(101)-oriented alpha-cristobalite SiO$_2$ with 4.9 Q3 Si-OH surface sites per nm², band of the bend of CH bonded to two C and Ru (the 5th highest in wavenumber of 6 such; 2 modes per cell) at the reacting site before the step O-Ru(C5H5)(CO)2* + H2O → O-Ru(OH)(CO)2* + CpH (earlier: RuCpEt(CO)2 binds at O-H and loses Et as C2H6), 1.6 nm² cell | rev-vdW-DF2 (remark: not checked against measurements) | I$_{IR}$ per cell (E ⊥ surface) 3.0 km/mol
fluorinated monoclinic HfO$_2$($\bar{1}$11) surface (18.3 F/nm²), C atom (bonded to 2 H, C and Zn; C-C 1.53 Å, C-Zn 1.92 Å) of intact adsorbed ZnEt2, coverage 0.76 per nm² | r²SCAN+rVV10 (remark: the surface is metastable, as it has a lower form; a bond of the surface opens) | shortest C–H bond 1.09 angstrom | longest C–H bond 1.10 angstrom | height above the topmost non-hydrogen atom of the adsorbate-free surface 2.6 angstrom
Ce-substituted Pca2₁ HfO$_2$, 12.5% of cation sites, (001) film at 0% biaxial strain, one quasi-random Hf28Ce4O64 cell, uniform polarization reversal with the polar and spacer layers swapping roles | GGA-PBEsol (remark: not checked against measurements) | polarisation switching barrier 55.6 meV per formula unit | total energy change on polarization reversal with the dopant configuration frozen 5.7 meV per formula unit | P$_{sp}$ (half the switching charge along c) 48.6 μC/cm2
amorphous In-Ga mixed oxide with a molar In-to-Ga ratio of 1:1, In atom (bonded to 5 O at 2.06 to 2.18 Å), defect-free, quenched sample 6 | HSE06 on r²SCAN geometries (remark: such values missed their lab check, which had only other elements; a learned potential made the glass) | ¹¹⁵In quadrupole coupling C_Q (eQV_zz/h) 440 MHz